Simulation summary

Interstitial Ge diffusion in Ta2AlC in P6_3/mmc, no. 194 was studied in r²SCAN, where its magnetic moment of Ge (at the transition state) equals 0 μB, its relaxation volume (at the transition state) equals 11.9 Å³, its shortest Ge-Al distance (at the transition state) equals 2.37 Å and its shortest Ge-Ta distance (at the transition state) equals 2.58 Å.

Within r²SCAN, interstitial Ge diffusion in ruthenium monosilicide in Pm-3m, no. 221 is found to have a magnetic moment of Ge (in the lowest state) of 0 μB, a relaxation volume (in the lowest state) of 27.1 Å³, a shortest Ge-Ru distance (in the lowest state) of 2.58 Å and a shortest Ge-Si distance (in the lowest state) of 2.73 Å.